1. TiVW (P3m1): MACE-MPA-0 (machine-learned potential) (remark: without LO-TO splitting) ω_max(Γ) 221 cm^-1
2. AsPt₅Si (P4/mmm, no. 123), with the lattice vectors of Ni₅SiAs: HSE06 (remark: without LO-TO splitting) ω_max(Γ) 458 cm^-1
3. CaGeIn (P3m1, no. 156): PET-OMAD-S (machine-learned potential) (remark: without LO-TO splitting) ω_max(Γ) 200 cm^-1
4. ClFILu (R3m, no. 160), with the lattice vectors of LaFClI: HSE06+D3(BJ) (remark: without LO-TO splitting) ω_max(Γ) 264 cm^-1
5. CaInLaZn₃ (P3m1, no. 156): MACE-MPA-0 (machine-learned potential) (remark: without LO-TO splitting) ω_max(Γ) 160 cm^-1
6. ZrSi2-type hafnium digermanide, (001)-plane biaxial strain: -1.5%: r2SCAN (remark: without LO-TO splitting) ω_max(Γ) 241 cm^-1
7. InMgPd₂ (Fm3̄m, no. 225): PBEsol (remark: without LO-TO splitting) ω_max(Γ) 252 cm^-1
8. WCu4 (R-3m): EAM (force field) (remark: without LO-TO splitting) ω_max(Γ) 244 cm^-1
9. TeF₆ (tellurium(VI) fluoride) (Im3̄m, no. 229), P = 8 GPa: CHGNet 0.3.0+D3(BJ) (machine-learned potential) (remark: without LO-TO splitting) ω_max(Γ) 784 cm^-1
10. CaCdMg₂O₄ (Cmmm, no. 65): r2SCAN+D3(BJ)-ATM (remark: without LO-TO splitting) ω_max(Γ) 592 cm^-1
11. As₂Ga₃InSb₂ (Pmm2, no. 25): LDA (remark: without LO-TO splitting) ω_max(Γ) 248 cm^-1
12. Ca₂FeO₃ (Immm, no. 71), with the lattice vectors of Sr₂FeO₃: PET-OMat-S (machine-learned potential) (remark: without LO-TO splitting) ω_max(Γ) 551 cm^-1
13. AlCuNi₂ (I4/mmm, no. 139), (001)-plane biaxial strain: -0.5%: HSE06 (remark: without LO-TO splitting) ω_max(Γ) 318 cm^-1
14. CuNiSi₂Ta (I4̄m2, no. 119): HSE06 (remark: without LO-TO splitting) ω_max(Γ) 582 cm^-1
15. BInP₂ (R3m, no. 160): PET-OMAD-S (machine-learned potential) (remark: without LO-TO splitting) ω_max(Γ) 703 cm^-1
16. CdSeTeZn (I2₁2₁2₁, no. 24), P = 4 GPa: HSE06 (remark: without LO-TO splitting) ω_max(Γ) 222 cm^-1